## amorphous InGaZnO4 (cooled at 270 K/ps), O atom (bonded to 2 In and 2 Ga; 3.09 Å from the defect) at interstitial H (charge +1; as a hydroxyl; nearest metals Zn at 2.3 Å, In at 2.6 Å, Ga at 2.6 Å, Zn at 2.7 Å and In at 3.0 Å)
LAK on r2SCAN geometries results
remark: such values missed their lab check; a learned potential made the glass
¹⁷O NMR quadrupolar coupling parameter C_Q: 2.78 MHz